Calculated properties

With r2SCAN, we obtain for HgZn$_5$S$_5$Se (space group P3m1) a hole mass (harmonic mean over directions) of 0.470 m_e.
Calculations on BaPdZnIn (space group R3m) with PET-OMAD-S (machine-learned potential) yield a lowest optical phonon at the zone centre (negative if imaginary) of 62.37 cm⁻¹.
With HSEsol, we obtain for MgScCu2 (space group Fm-3m) a volume of 16 Å³ per atom.
Calculations on Zn$_2$Al (space group Cmmm) with HISS yield a density of states within about 0.2 eV of the Fermi level of 0.240 states/eV per atom.